First-principles data

Calculations on Sc8FeGa2 (C2/m) with r²SCAN yield a Sc–Fe nearest-neighbor distance of 2.49 Å and a Sc–Ga nearest-neighbor distance of 2.82 Å.
With r²SCAN, we obtain for Mg3Ga (I4/mmm) a Ga 4s partial density of states at the Fermi level per eV per Ga atom of 0.054 and a Ga 4p partial density of states at the Fermi level per eV per Ga atom of 0.56.
With r²SCAN, we obtain for tetragonal CaRaSi (P4/nmm) an E_f of -0.5 eV per atom.
With r²SCAN+U+rVV10, we obtain for tetragonal Cl5CuK2Tl (P4/mmm) an average volume per atom of 26 Å³ per atom.